| Formula | Space group | System | Theory | Remark | Result |
|---|---|---|---|---|---|
| lone copper adatom at an A step on Cu(111) whose edge has cobalt in every second site | - | - | transition-state theory on RPBE with PBEsol's prefactor | the same calculation in r2SCAN+rVV10 missed its lab check on barriers; the added element's arrangement is assumed | k_edge per path for hopping along the step foot (T = 25 °C) 6.6e+06 s⁻¹; k_edge per path for hopping along the step foot (T = 100 °C) 9.5e+07 s⁻¹; k_edge per path for hopping along the step foot (T = 250 °C) 2e+09 s⁻¹; k_edge per path for hopping along the step foot (T = 400 °C) 1.1e+10 s⁻¹ |
| MoOCl4 adsorbed on Mo(110) precovered with 6.2 O per nm² | - | 1.12 nm² cell | RPBE//rev-vdW-DF2 | the same calculation in rev-vdW-DF2 missed its lab check on clean surfaces; an adsorbed state may be short-lived; it may split as it lands | binding energy to the surface (negative if bound) -2.58 eV; weakening of adsorption relative to the clean surface (positive if weaker) 1.31 eV |
| aqueous [Au(OH)2]⁻ | - | linear, singlet | ωB97M-V/SMD//B3LYP-D4 with no outer waters | - | WBO(Au–OH) 0.41 |
| bare Ru(0001) | - | reaction Ru(tmm)(CO)3 → C7H5O3Ru* + H* (by C-H scission; Ru(tmm)(CO)3 = tricarbonyl(trimethylenemethane)ruthenium) at a full inhibitor layer of methanesulfonic acid (bound by MeSO3H → CH3SO3* + ½ H2; 5.7 per nm²), 1.57 nm² cell | r²SCAN+rVV10 | an inhibitor lifts off the surface, over an unknown barrier; includes a rearrangement of the surface; the inhibitors move aside, over an unknown barrier | Bader charge of the reacting C atom at the transition state -0.26 e; Bader charge of the reacting H atom at the transition state -0.03 e |
| Lu-doped polar orthorhombic Hf0.5Zr0.5O2 (Pca2₁) with Lu on 18.8% of cation sites and charge-compensating vacancies on 4.69% of O sites | - | σ = 0, single SQS configuration, Hf13Zr13Lu6O61 | PBEsol | not checked against measurements; the polar phase is strongly distorted | VRH bulk modulus 205 GPa; G_VRH 85 GPa |
| SiOCH model surface of methylated a-SiO2 (2.8 Si-CH3/nm², 1.4 OH/nm²) | - | reaction nPrCOOH → C4H7O2* + H* (by O-H scission, opening one of the surface's Si-O bonds; nPrCOOH = butanoic acid), surface cell area 1.45 nm², p = 10 Pa | transition-state theory on r²SCAN+rVV10 | this method missed its lab check on sticking probabilities; one patch of a glass that a learned potential made; the slab may have a lower form; with estimated vibrations | log10 of the prefactor of the reaction from the adsorbed state in s⁻¹ at 250 °C 12.1; log10(k/s⁻¹) from the adsorbed state at 250 °C -3.2 |
| bond-breaking step CO2* → CO* + O* on carbon-precovered iridium (111), 3.9 C nm⁻² | - | surface cell area 1.03 nm² | harmonic transition-state theory on r²SCAN+rVV10//rev-vdW-DF2 | the same calculation in rev-vdW-DF2 missed its lab check on clean surfaces' barriers; the search may have missed a lower arrangement of the layer | log10(k1/s⁻¹), forward step, T = 200 °C 1.2; log10(k1/s⁻¹), forward step, T = 300 °C 2.8; log10(k1/s⁻¹), forward step, T = 400 °C 4.0; 300 °C reverse rate constant per site at unit coverages, log10(k/s⁻¹) 1.7; log10 of the unblocked reaction probability per gas-surface encounter at 300 °C (no blocking by the layer) -8.7 |
| antipolar Pbca HfO2 co-doped with 6.25% Y and 3.12% Ce on the cation sublattice and charge-compensated by 1.56% vacancies on the O sublattice | - | σ = 0, single SQS configuration, Hf29Y2CeO63 | HSE06 on r²SCAN+rVV10 geometries | not checked against measurements | calculated E_gap (counting any defect levels) 3.59 eV |
| HfO4Si | I41/amd | (Ti(Hf)–H(i)) defect complex, q = +1, point group C1 | HSE06 at r²SCAN's lattice | - | d(H–O) at the defect 0.983 Å; d(H···O) from the defect H to the closest acceptor it faces 2.022 Å |
| amorphous 1:3:2 indium-gallium-zinc oxide | - | O atom (neighbours Ga at 1.86 Å (which has 3 O), Ga at 1.88 Å (4 O), Zn at 1.96 Å (4 O); 2.74 Å from the defect) at an O vacancy holding one H (charge 0; as H on metal; the missing O was bonded to 1 Ga and 3 Zn; nearest metals Zn at 1.4 Å, Ga at 1.8 Å, Ga at 3.2 Å, Zn at 3.4 Å and Ga at 3.6 Å) | LAK on r²SCAN geometries | a learned potential made the glass; this form is never the stable one in HSE06 | local s spin magnetization inside the PAW sphere 0.006 electrons; np↑ − np↓ within the atomic PAW sphere 0.057 electrons |
| O vacancy near the SiO2/Si3N4 interface | - | 4.1 Å from interface 2 in a-SiO2, coordinated by 2 Si | TASK | one site in one model; includes a wider rearrangement of the stack; not converged with the cell's size; the same calculation in HSE06 missed its lab check | effective U for charge state -1 -0.22 eV |
| precursor complex in the gas-phase ligand metathesis of MoOCl3 with AlH3 giving MoH(O)Cl2 and AlH2Cl | - | calculated as a doublet | ωB97X-D3(BJ) | - | Mo-Cl internuclear distance for the bond broken in going from reactants to products 2.24 Å; Mo-Cl Mayer bond order (bond broken by the reaction) 1.13; Al-H internuclear distance for the bond broken in going from reactants to products 1.75 Å; Al-H Mayer bond order (bond broken by the reaction) 0.43; d(Mo–H) for the bond formed by the reaction 1.87 Å; Mayer bond order (MBO) of the Mo–H bond created during the reaction 0.49 |
| amorphous 4:2:3 indium-gallium-zinc oxide | - | Ga atom (bonded to 5 O; 3.88 Å from the defect) at interstitial H (charge -1; as H on metal; nearest metals In at 1.7 Å, In at 2.4 Å, In at 3.1 Å, Zn at 3.3 Å and Zn at 3.6 Å) | HSE06 on r²SCAN geometries | such values missed their lab check; a learned potential made the glass; usually not the lowest form at this charge | nuclear quadrupole coupling constant C_Q of ⁷¹Ga 14.2 MHz |
| gas-phase reaction GaCl3(NH3) → GaCl3 + NH3 | - | - | a collision-limit estimate on PBE0-D3(BJ) | not checked against measurements | log10 of an upper bound on the high-pressure rate constant in s⁻¹ at 200 °C 3.0; log10 of an upper bound on the high-pressure rate constant in s⁻¹ at 300 °C 5.5; log10 of an upper bound on the high-pressure rate constant in s⁻¹ at 400 °C 7.2 |
| AsTa | I41md | free-standing 1.72 nm thick (100) film, at 300 K, for charge transport in the [001] direction in a slab of 10 atomic planes | RPBE on rescaled r²SCAN geometries | not checked against measurements; very sensitive to the Fermi level | width-normalized ballistic conductance at ΔEF = -0.2 eV 2.61 G₀/nm; width-normalized ballistic conductance at ΔEF = -0.1 eV 2.37 G₀/nm; width-normalized ballistic conductance at ΔEF = +0.1 eV 2.14 G₀/nm; width-normalized ballistic conductance at ΔEF = +0.2 eV 3.47 G₀/nm |
| W | Im-3m | N trapped at a vacancy, N next to 5 W, including the vacancy's formation, N taken from N2 gas | r²SCAN+rVV10 on rescaled r²SCAN geometries | not checked against measurements | dissolution energy neglecting zero-point vibrations 2.41 eV; dissolution energy with r2SCAN zero-point correction 2.43 eV |